DFT results

## rutile SnO2, F atom occupying an O lattice site, +1 charge state, 1 × 10²⁰ defects per cm³, at 300 K within the relaxation time approximation, excluding scattering by free carriers
PBEsol (partly with r2SCAN force constants) + T-matrix and Boltzmann transport results
remark: the same calculation in r2SCAN missed its lab check on dopants that give free carriers; the defect's scattering is probably a little low
phonon frequency (below which 50% of the heat is carried): 2.9 THz
phonon mean free path (below which 50% of the heat is carried): 64 nm

## diamond cubic Si in Fd-3m, N on Si's site, charge +1, no free-carrier scattering, 1e20 defects/cm³, 300 K, relaxation-time approximation
PBEsol (partly with r2SCAN force constants) + T-matrix and Boltzmann transport results
remark: the same calculation in r2SCAN missed its lab check on dopants that give free carriers
phonon frequency (below which 50% of the heat is carried): 1.8 THz
phonon mean free path (below which 50% of the heat is carried): 1200 nm